Computed values

r2SCAN+rVV10//rev-vdW-DF2 predicts that the dissociation of adsorbed HCOOH into adsorbed HCOO and H on Ru(0001) with 1.3 preadsorbed Cp ligands per nm² (1.59 nm² cell) (remark: not checked against measurements) has a reaction energy with each species adsorbed separately of -1.39 eV.